| Crystal | Space group | System | Functional | Remark | Result |
|---|---|---|---|---|---|
| diamond cubic Si | Fd-3m | C on Si's site next to S on Si's site, charge +1, spin 1/2, about C3v symmetry, nucleus: Si with 4 Si at 2.36 Å, 7.19 Å from the atom with the most spin, mean of 3 alike | PBEsol on HSE06 geometries | sensitive to the k-mesh | net spin on the atom (in its Voronoi cell) 0.007 electrons |
| free-standing (001) slab of polar orthorhombic (Pca21) HfO2 with 6 cation layers | - | c is the polar axis, NH on O sites at 1 per 26 Å² on each surface, faces assigned from the as-cleaved polarization | HSE06 on r²SCAN+rVV10 geometries | not checked against measurements; the film left that phase as it relaxed, and what it became depends on the search; rough, as the bare film leaves this phase | energy change from the bare film (per O replaced by NH, taking up NH3 and giving off H2O, negative if favorable) 1.048 eV |
| reaction Co(CH2CHCH)* → Co* + CH2CHCH* on Si-terminated CoSi2(111) | - | - | optB88-vdW//rev-vdW-DF2 | this method puts whole depositions too far uphill | reaction energy (each species adsorbed separately) 0.06 eV |
| gas-phase reaction BaCp2 + H2O → BaCp(OH) + CpH | - | - | CCSD(T)//PBE0-D3(BJ) | not checked against measurements | reaction enthalpy at 298 K 66.7 kJ/mol |
| amorphous oxide of Ga and Zn in the atomic ratio 1:2 | - | Ga atom (bonded to 5 O at 1.87 to 2.08 Å), pristine, quenched model 1 | r2SCAN | such values missed their lab check; a learned potential made the glass | quadrupole coupling C_Q of ⁷¹Ga -10.7 MHz; field-gradient asymmetry η 0.34 |
| α-cristobalite SiO2 cut along the (101) plane and hydroxylated to 4.9 Q³ Si–OH groups per nm² | - | etch step (*O)2SiCl2 + HF(g) → (*O)SiCl2F + *OH (HF breaking the Si-O back bond; once the site has reacted with 1 HCl), lateral cell size: 1.63 nm² | r²SCAN+rVV10 | charges from the smooth valence density | total Bader charge of the atoms that came from the gas (at the transition state) -0.10 e; total Bader charge of the atoms that came from the gas (with the products adsorbed) -0.16 e |
| InGaZnO4 (amorphous, low density, 5.53 g/cm³) | - | Ga atom (bonded to 4 O; 3.12 Å from the defect) at interstitial H (charge -1; as H on metal; nearest metals Ga at 1.6 Å, Zn at 1.7 Å, Ga at 3.1 Å, Ga at 3.1 Å and Ga at 3.1 Å) | LAK on r²SCAN geometries | such values missed their lab check; a learned potential made the glass; usually not the lowest form at this charge | quadrupole coupling C_Q of ⁷¹Ga -19.2 MHz |
| amorphous-phase HfAl2O5 | - | reaction Hf-O + H2O → Hf-OH + H-O of one molecule with one Hf-O bond, at one representative 2 Å Hf–O bond, attacked Hf coordinated by 7 O, leaving O by 1 Al and 2 Hf at 103° and 121° to that bond | r²SCAN+rVV10 | barely checked against measurements; a learned potential made the glass; other bonds change too; probably about 0.2 eV too low, to judge by coupled cluster on molecules; the search is unsure in glasses with a metal; the attacked bond doesn't fully break | transition-state energy (relative to the free gas and the empty glass) 1.13 eV; activation barrier (from the molecule's lowest state beside the bond) 1.09 eV |
| polar orthorhombic (Pca21) ZrO2 with Ti on 6.25% of the cation sites | - | (001) film at +1% biaxial strain, one quasi-random Zr30Ti2O64 cell, single domain, axis 1 the long one and 3 along the polarization as counted from fluorite | PBEsol | not checked against measurements | piezoelectric constant d33,f of a clamped film (along its normal) -6.48 pm/V |
| gas-phase reaction WF4 + NH3 → WF3(NH2) + HF | - | - | r²SCAN-D4//PBE0-D3(BJ) | not checked against measurements; the saddle lies below the separated products; the barrier from the reactants' complex may be much higher | activation enthalpy at 298 K (one step, from separated reactants) 44.6 kJ/mol |
| non-crystalline In–Ga–Zn oxide with [In]:[Ga]:[Zn] = 2:1:1 | - | O atom (bonded to 2 Ga and 1 Zn at 1.83 to 1.93 Å), pristine, quenched model 6 | r2SCAN | such values missed their lab check; a learned potential made the glass | quadrupole coupling C_Q of ¹⁷O 6.52 MHz; field-gradient asymmetry η 0.26 |
| gaseous In(NHMe) | - | name: (methylamido)indium | binary-encounter-Bethe (BEB) theory on Hartree-Fock orbitals with an ωB97M-V threshold | not checked against measurements | total electron-impact ionization cross section at 50 eV 9.66 Å²; total electron-impact ionization cross section at 70 eV 10.1 Å²; total electron-impact ionization cross section at 100 eV 9.75 Å²; total electron-impact ionization cross section at 200 eV 7.83 Å²; total electron-impact ionization cross section at 500 eV 4.72 Å²; total electron-impact ionization cross section at 1000 eV 2.91 Å² |
| ZrO2 | P42/nmc | interstitial Ar, in the growth that favours it most, with chemical potentials relative to the elements of 0 eV for Ar | r²SCAN with HSE06 band edges | a lower state may be missing; not checked against measurements | formation energy with Fermi level at valence band top (charge +3) 2.22 eV; formation energy with Fermi level at valence band top (charge +2) 3.21 eV; formation energy with Fermi level at valence band top (charge +1) 6.00 eV; formation energy with Fermi level at valence band top (charge 0) 7.45 eV; formation energy with Fermi level at valence band top (charge -1) 12.60 eV; formation energy with Fermi level in mid gap 7.45 eV |
| SiF3N(CH3)2 on Ni/Si-terminated NiSi(111) | - | - | rev-vdW-DF2 | - | zero-point energy change on adsorption 0.03 eV; net Bader charge on the adsorbate -0.05 e; work function change on adsorption (one adsorbate per 1.16 nm²) -0.84 eV; highest harmonic wavenumber of the adsorbate 3033 cm-1 |
| CH2C(C)O adsorbed on Ru(10-15) | - | - | RPBE//rev-vdW-DF2 | the same calculation in rev-vdW-DF2 missed its lab check | formation energy (against CH4(g), H2O(g) and H2(g)) 3.37 eV |
| gaseous Mo(NMe2)3 | - | name: tris(dimethylamido)molybdenum | PBE0-D3(BJ)//ωB97X-D3(BJ) | not checked against measurements | vertical ionization energy 7.10 eV; vertical electron affinity 0.04 eV; adiabatic electron affinity 0.13 eV; anion vertical detachment energy 0.12 eV |